Computed values

formula & case & method & remark & result \\
\hline
bare W(110) & C atom (bonded to H and 2 C, and to W of the surface; one of 2 alike) of intact adsorbed (benzene)(1,3-cyclohexadiene)ruthenium, coverage 0.88 per nm² & r2SCAN ΔSCF on r2SCAN+rVV10 geometries & its lab check passed, but had no case like this; partly dissociated, with a bond stretched by over 18% & C 1s BE (vs. E_F, one-point calibration to experiment) 283.64 eV \\
adsorbate-free β-phase Mo2N(001) & ordered monolayer of the carboxylic acid C13H26O2 (R-COOH → RCOO* + ½ H2, R = dodecyl), 5.54 molecules per nm², 1 per cell & rev-vdW-DF2 & not checked against measurements; r2SCAN+rVV10's magnetism here may be an artefact; the uncoated surface has a lower, rebuilt form & grafting energy per molecule from the vapour onto the ungrafted surface (favourable when negative) -3.32 eV; area-normalized reaction energy with respect to the uncoated substrate and the vapor (negative values favorable) -18.4 eV/nm² \\